1. Co3TmB2 (P6/mmm), (11-20) surface, outermost layer half a layer of Co, subsurface TmCoB2: r²SCAN surface energy 2.81 J/m²
2. Ag2SiO3 (P2_12_12_1), (001) surface, outermost layer Ag, subsurface O: r²SCAN surface energy 0.73 J/m²
3. NiCoSi4 (P4/mmm), (101) surface, outermost layer 2 Si, subsurface CoNi: r²SCAN surface energy 1.48 J/m²
4. PtFe3N (Pm-3m), (111) surface, outermost layer half a layer of N, subsurface Fe3Pt: r²SCAN surface energy 1.99 J/m²